Calculated properties

Ba2GaTaO6 in Fm-3m / r²SCAN+rVV10 / atomic volume: 13.0 Å3/atom
MgZrZn in No. 129 / r2SCAN / ΔE$_f$: -0.14 eV atom⁻¹
CuNbO$_3$ in No. 12, -1.5% biaxial strain in the (100) plane / r2SCAN / largest O–ligand distance in the first coordination shell: 2.047 angstrom / strain perpendicular to the (100) plane: 0.544 %
ZnSiN$_2$ (zinc silicon nitride) in No. 160, -1.5% biaxial strain in the (10-10) plane, other dimensions held / r²SCAN+D3(BJ) / theoretical smallest direct gap: 1.294 eV
Mg$_2$GeO$_4$ (magnesium orthogermanate) in No. 74 / rigid-ion Morse (force field) / Hill-averaged shear modulus G$_H$: 70.61 GPa / E$_{VRH}$: 184.9 GPa / energy relative to the Fd$\bar{3}$m phase: 71.99 meV atom⁻¹ / ν$_H$: 0.309 / polycrystalline P-wave velocity: 7.824 km/s / S-wave velocity of the polycrystalline material: 4.110 km/s; vs experiment: Mg2GeO4 (olivine structure, Pnma): longitudinal speed of sound 7.4 km/s (polycrystal, bulk density 3.97 g/cm3), transverse speed of sound 4.22 km/s (polycrystal, bulk density 3.97 g/cm3); Mg2GeO4 (spinel, Fd-3m): shear modulus 110 GPa (single crystal, 298 K)
Lu$_2$Sc$_2$InN$_5$ in No. 160 / HISS / theoretical smallest direct gap: 2.866 eV
In4S4TeSe in Imm2, +1.5% shear strain between [010] and [001] / r2SCAN (remark: without LO-TO splitting) / highest-frequency Γ mode without LO–TO splitting: 346 cm-1
Sb$_2$SO$_6$ in No. 15 / r²SCAN+D3(BJ) / theoretical smallest direct gap: 3.729 eV
CsRbTe in No. 129, +1.5% biaxial strain in the (001) plane / PBEsol+D3(BJ)-ATM / atomic volume: 50.8 Å3/atom
Sn$_4$PbSe$_5$ in No. 87, at 2 GPa / PBEsol / relative volume change: -3.311 %
Al$_5$NAs$_4$ in No. 160 / r2SCAN / ρ: 3.686 g/cc / mean nearest-neighbour (NN) spacing: 2.283 angstrom / cell parameter a: 3.851 angstrom / unit-cell edge length c: 47.22 angstrom / average distance from the Al site to its first coordination shell: 2.355 angstrom
Sr4GeTeI2 in P2/m / HSE06 / theoretical smallest direct gap: 0.722 eV
In2Ga2NSb3 in P3m1, +1.2% shear strain between [11-20] and [0001] / LDA / N(E) within ~0.2 eV of E$_F$: 0.188 states/eV per atom / strain energy E$_s$: 0.262 meV atom⁻¹ / τ$_{shear}$: 0.274 GPa
Li5AgCu4 in Cmmm / r2SCAN / ρ: 4.799 g/cc / mean nearest-neighbour (NN) spacing: 2.577 angstrom / cell parameter a: 3.737 angstrom / lattice parameter b: 19.66 angstrom / unit-cell edge length c: 3.737 angstrom / average bond length from Ag to its 12 closest atoms: 2.822 angstrom
Rb$_2$GaF$_5$ in No. 123 / HISS / theoretical electronic band gap: 9.07 eV
Cu2MgGeTe4 in I-42m / PET-OMat-S+D3(BJ) (machine-learned potential) (remark: without LO-TO splitting) / highest-frequency Γ mode without LO–TO splitting: 271 cm-1
CaInAlS$_4$ in No. 63 / PBEsol (remark: doubtful) / hole conductivity effective mass (directional harmonic mean): 1.334 m_e
Pb2GeSSe2 in Imm2 / r2SCAN / min. optical phonon freq. at Γ (imag. as negative): -103.7 cm-1
V$_2$B$_3$ in No. 63, +3% uniaxial strain along [100], other dimensions held / LDA / N(E) within ~0.2 eV of E$_F$: 0.423 states/eV per atom
CdGeSe$_2$ in No. 123 / SCAN+rVV10 / ΔE$_f$: -0.38 eV atom⁻¹
YAgS$_2$ in No. 113 / PBEsol (remark: doubtful) / mean electronic dielectric constant ε$_∞$: 8.256 / lattice thermal conductivity at 300 K, averaged over x, y and z: 2.329 W/m·K / in-plane (⊥ c) lattice thermal conductivity at 300 K: 2.397 W/m·K / c-axis lattice thermal conductivity at 300 K: 2.194 W/m·K / average κ$_L$ at 300 K (isotopically pure): 2.335 W/m·K / orientationally averaged refractive index in the long-wavelength limit: 2.873
TaTi$_3$S$_4$Se$_4$ in No. 156, on the lattice of TaMo3S4Se4 / HSE06+D3(BJ) / theoretical electronic band gap: 0.00 eV
La$_4$Ti$_4$SiGeO$_{18}$ in No. 8 / HSE06 / atomic volume: 12.6 Å3/atom
Co4Al3Sn in P4/mmm / HSE06 (remark: without LO-TO splitting) / highest-frequency Γ mode without LO–TO splitting: 434 cm-1